reaction CH2OH* → CH2* + OH* on Si-terminated MnP-type RhSi(011) (axes b < a < c) | RPBE//rev-vdW-DF2 | ETS − EIS, with the adsorbed reactant as initial state 0.69 eV
dissociation of adsorbed SiHF into adsorbed SiH and F on Ir(111) | RPBE//rev-vdW-DF2 | ETS − EIS, with the adsorbed reactant as initial state 1.27 eV